crystal; case; functional; remark; segregation energy relative to the middle of the film (negative if favorable) [eV per N]
unsupported (101) nanosheet comprising 6 cationic layers of t-Hf0.5Zr0.5O2 (P42/nmc); indexed on a 3.6 × 3.6 × 5.2 Å cell, Hf and Zr in alternate planes, with 2 H2O taken up on each face, doped with 2 N for O and 1 O vacancy per 45 Å² cell, dopants in the outermost cation layer at the face with the higher vacuum level before doping; r2SCAN+rVV10; this method missed its lab check; -1.465
Pca2_1 HfO2 (010) slab in vacuum (6 cation layers); polar axis c, 2×1 cell, bare, doped with 2 N for O and 1 O vacancy per 53 Å² cell, dopants in the second cation layer at the face with the higher vacuum level before doping; one-shot HSE06 on r2SCAN+rVV10 orbitals and geometries; "the same calculation in r2SCAN+rVV10 missed its lab check; the doped film is only metastable with the dopants in the middle; includes a rearrangement of a face with the dopants in the middle"; -0.106